DFT results

formula; symmetry; system; theory; result; experiment
CaF2-type NiSi2; -; (111) slab, 9.3 Å thick film; PBE; E_vac − EF 4.45 eV; NiSi2 (Fm-3m): work function = 5.03 eV
Hf2Zr2CN3; R-3m; Ta substituting for Zr, 1 in 8; PBEsol; substitution energy E_sub 1.69 eV; -
PtSe2; -; neutral point defect V_Pt in a sheet, 36-site supercell, μ_Pt at the Pt-rich limit; PET-OMat-S (machine-learned potential); energy of formation 3.37 eV; -
Ag5W3; Im-3m; -; PET-OMat-S (machine-learned potential); E_f 1.03 eV/atom; -
ordered W0.375Mo0.625N; P-6m2; -; r²SCAN; density of states within about 0.4 eV of the Fermi energy 0.364 states/eV per atom; -
InB3P2Sb2; R3m; (11-20) slab, 9.3 Å thick film; PBE; theoretical minimum direct energy gap 0.602 eV; -
Cs4CdAsP; R3m; (11-20) surface, 9.3 Å film; r²SCAN; ionization potential (IP) 2.47 eV; -
ordered Sc0.4In0.4Al0.2N; Imm2; -; PBEsol; "cell length a 3.150 Å; b-axis lattice constant 4.535 Å; length of lattice vector c 15.75 Å"; -
ordered Sn0.5Si0.25Ge0.25O2; Immm; -; PBEsol; electron effective mass m* 0.23 mₑ; -
Zr2As3Se; P4mm; neutral point defect H_i, periodic cell with 24 atoms; PBEsol; max. displacement of host atoms 0.084 Å; -
Bi2Sb2Se2STe3; -; sheet; PBE; "mean nearest-neighbour (NN) spacing 2.876 Å; geometric thickness (center to center of the outermost atoms) 7.344 Å; cell length a 4.238 Å; b-axis lattice constant 7.341 Å; average distance from Se to its 3 nearest neighbors 2.966 Å; average distance from S to its 3 nearest neighbors 2.738 Å"; -
HfSSe; P3m1; two-dimensional (2D) nanosheet, number of layers: 2; PBE; ionization potential (IP) 5.71 eV; -